Calculated properties

According to TASK, KCr₃S₅ (space group C2/m) (remark: not the ground state) has a highest spin moment of any atom of 3.344 Bohr magnetons.
At the LDA level, Mo₃VSeTe₇ (space group P3m1) (remark: doubtful: the moment doesn't fit the electron count, so bands are partly filled on this k-mesh) shows a highest spin moment of any atom of 1.018 Bohr magnetons.
According to AM05+U, LiMnPO₅ (space group P1̄) has a highest spin moment of any atom of 2.881 Bohr magnetons.
According to PBEsol+U, Cs2Cu3HfF12 (space group R-3m) (remark: not the ground state) has a highest spin moment of any atom of 0.781 Bohr magnetons.
According to PBEsol, a molybdenum-for-niobium substitution in gallium orthoniobate (space group I4̄) (1/4 substitution) (remark: doubtful: two programs disagree under PBEsol) has a highest spin moment of any atom of 0.687 Bohr magnetons.
According to WC, the AgNi₂GaF₈ (100) surface (space group Cmmm) (10.0 Å thick film) has a highest spin moment of any atom of 1.682 Bohr magnetons.
At the r²SCAN level, a neutral N vacancy (site 1 of 2) in Al2NP (space group P3m1) (32-atom cell) shows a highest spin moment of any atom of 0.051 Bohr magnetons.
At the WC level, a titanium-for-yttrium substitution in Y₆MoO₁₂ (space group R3̄) (1/12 substitution) (remark: doubtful: differences from other cells or methods may come from unequal k-meshes, smearings or other settings) shows a highest spin moment of any atom of 0.721 Bohr magnetons.
According to PBEsol, neutral interstitial hydrogen in Y₂Fe₃Al (space group P6₃/mmc) (cell size N_atoms = 36) (remark: doubtful) has a highest spin moment of any atom of 1.632 Bohr magnetons.
According to optB88-vdW+U, Zn2VO4 (space group Imma) has a highest spin moment of any atom of 1.012 Bohr magnetons.
At the HISS level, Zn substituting for Al in Ni2AlO4 (space group I41/amd) (1 in 4) (remark: doubtful: the run may have ended in a false, metastable or unconverged electronic or spin state) shows a highest spin moment of any atom of 1.593 Bohr magnetons.
At the r²SCAN+rVV10 level, a neutral vacancy on the tin sublattice in PdSnSe₃ (space group C2/m) (cell size N_atoms = 30) shows a highest spin moment of any atom of 0.476 Bohr magnetons.
At the r²SCAN0 level, Ba₂CuSi₂O₇ (space group P4̄2₁m) shows a highest spin moment of any atom of 0.821 Bohr magnetons.
At the r²SCAN level, GdOCl (space group P4/nmm) shows a highest spin moment of any atom of 6.921 Bohr magnetons.
At the mBEEF level, CrPO5 (space group Cc) shows a highest spin moment of any atom of 1.130 Bohr magnetons.
According to AM05, SrRuTeO6 (space group P312) has a highest spin moment of any atom of 1.418 Bohr magnetons.